| formula | symmetry | case | experiment | theory | remark | result |
|---|---|---|---|---|---|---|
| trigonal ordered In0.25Ga0.75P0.75Sb0.25 | #156 | - | - | r2SCAN meta-GGA | - | volume 23.7 Å³/atom |
| hexagonal Si2Y | - | substitutional Sb impurity at the Y site (Sb_Y), 1 in 8 | - | PET-MAD-S 1.6 (machine-learned potential) | - | substitutional energy 4.47 eV |
| orthorhombic B2CaRh2 | #70 | - | - | rMS-RPBEl | - | theoretical band gap 0.00 eV |
| Sc6ZnSb2 | P-62m | Hf substituting for Sc (12-fold site), 16.7% Hf | - | r2SCAN meta-GGA | - | a-axis lattice constant 7.705 Å; cell parameter along the c axis 3.906 Å; mean dopant-site bond length (CN = 12) 3.144 Å; lattice volume change on a per-atom basis -1.319 % |
| tetragonal CeCu2Si2 | #139 | - | - | DFT (PBEsol) | - | average DOS within approximately ±0.2 eV of the Fermi level 1.310 states/eV per atom |
| In6Al2P5Sb3 | Pm | - | - | HSE06 hybrid DFT | - | theoretical maximum gap around the Fermi energy 0.246 eV; theoretical E_gap (HOMO-LUMO) 0.246 eV |
| monoclinic Ag3Al3Co2 | #8 | (010) surface, 5.7 Å film | - | HSE06 hybrid DFT | - | average DOS within approximately ±0.2 eV of the Fermi level 0.234 states/eV per atom; electron spin polarization in an energy window around E_F 2.97 %; largest on-site spin moment 1.964 μB |
| YAgAl | P-62m | (10-10) surface, 6.2 Å film | - | PET-MAD-S 1.6 (machine-learned potential) | - | E_surf 1.39 J m-2 |
| Li2NiO3 | C2/m | (010) surface, 12.6 Å film | - | r2SCAN meta-GGA | - | largest on-site spin moment 1.871 μB |
| cubic Bi2Pd | #225 | substitutional Sb impurity at the Bi site (Sb_Bi), 1 in 16 | - | HSE06 hybrid DFT | - | average DOS within approximately ±0.4 eV of the Fermi level 0.327 states/eV per atom |
| monoclinic Al3InN7Sc3 | #8 | substitutional Pb impurity at the Sc site (Pb_Sc) (site 3 of 3), 1 in 9 | - | r2SCAN meta-GGA | - | total magnetization of the cell 1 μB; largest on-site spin moment 0.186 μB |
| hexagonal CuSiY | #187 | - | - | HSE06 hybrid DFT | - | average DOS within approximately ±0.2 eV of the Fermi level 0.429 states/eV per atom; Fermi-surface average of v_F 5.254 10⁵ m/s |
| CdCoOS | - | (100)-cut slab, about 11 Å thick (on the ordered crystal's own axes), with Zn for the outermost Cd | - | HSE06 hybrid DFT | doubtful: the cells may differ in a second way, such as a distortion that only some of them made, so their differences needn't come from the stated change | largest on-site spin moment 2.526 μB |
| hexagonal AlB2 | #191 | substitutional Au impurity at the Al site (Au_Al), 12.5% Au | - | r2SCAN meta-GGA | - | a-axis lattice constant 3.021 Å; cell parameter along the c axis 3.341 Å; mean dopant-site bond length (CN = 12) 2.489 Å; lattice volume change on a per-atom basis 4.140 % |
| rhombohedral Ni4Sn2YZn | #166 | (11-20) surface, 4.2 Å film | - | HISS | - | average DOS within approximately ±0.2 eV of the Fermi level 0.558 states/eV per atom |
| PtNi2Cu5 | I4/mmm | (100) surface, 3.6 Å film | - | DFT-LDA | doubtful: it includes the strain energy of another functional's geometry | E_surf 2.60 J m-2 |
| monoclinic CdHgMg4S4Se2 | #6 | - | - | WC | - | hole conductivity effective mass (directional harmonic mean) 0.360 m_0; mixing enthalpy with respect to R3m HgMg2S2Se and R3m CdMg2S2Se -0.029 meV per atom |
| AgCu8 | R-3 | (10-11) surface, 7.6 Å film | - | PET-MAD-S 1.6 (machine-learned potential) | - | E_surf 1.84 J m-2 |
| rhombohedral ClCsF6 | #148 | (11-20) surface, 7.9 Å film | - | DFT (PBEsol) | - | theoretical direct band gap 3.388 eV |
| monoclinic Br6InRh | #5 | - | - | TASK | doubtful | hole conductivity effective mass (directional harmonic mean) 2.241 m_0 |
| tetragonal CaGeIr2Si | #107 | (100) surface, 4.1 Å film | - | DFT (PBEsol) | - | average DOS within approximately ±0.2 eV of the Fermi level 0.683 states/eV per atom |
| hexagonal Al5Mo | #182 | - | - | rev-vdW-DF2 | - | average DOS within approximately ±0.4 eV of the Fermi level 0.200 states/eV per atom |
| trigonal H2S2Sr | #164 | atomically thin sheet, 1 layer | - | rVV10 | - | ionization potential (IP) 5.38 eV |
| monoclinic Ni2Sc2Si | #15 | (010) surface, 10.0 Å film | - | vdW-DF3-opt2 | - | workfunction 3.92 eV |
| monoclinic ordered Hg0.6Zn0.4Se | #8 | neutral Zn vacancy defect (Vac_Zn) (site 2 of 2), 30-atom cell | - | r2SCAN meta-GGA | - | average outward relaxation of the first-neighbor shell around the defect -0.103 Å; maximum host-atom displacement 0.226 Å |
| ScPdSi | Pnma | (001) surface, 7.5 Å film | - | r2SCAN meta-GGA | - | E_surf 1.89 J m-2 |
| Cu3Au-type Ir3Ta | - | (311) surface, 4.7 Å film | - | r2SCAN meta-GGA | - | E_surf 3.32 J m-2 |
| monoclinic ordered In0.8Al0.2P0.2Sb0.8 | #8 | substitutional Sn impurity at the In site (Sn_In) (site 2 of 4), 1 in 12 | - | r²SCAN+D3(BJ)-ATM | - | substitutional energy 1.07 eV |
| tetragonal AgInS2 | - | - | band gap = 1.9 eV (chalcopyrite, 298 K, low-temperature form) | r²SCAN+D3(BJ) | - | theoretical maximum gap around the Fermi energy 0.838 eV; theoretical E_gap (HOMO-LUMO) 0.838 eV |
| MgPtIn4 | I4/mcm | (100) surface, 10.3 Å film | - | DFT (PBEsol) | - | workfunction 4.03 eV |
| orthorhombic C3OTi4 | #65 | substitutional Ge impurity at the C site (Ge_C) (site 2 of 2), 1 in 12 | - | OFR2 | - | average DOS within approximately ±0.4 eV of the Fermi level 0.352 states/eV per atom |
| Th2NBiO | I-4m2 | (100) surface, 4.1 Å film | - | HSE06 hybrid DFT | - | electron affinity 1.98 eV |